Within r2SCAN+rVV10, an Al monomer at an A step, the kind with square microfacets, on Al(111) is found to have a distance to the nearest Al atom at the step's foot of 2.70 Å and a magnitude of the Hirshfeld spin moment at the step's foot of 0.00 Bohr magnetons.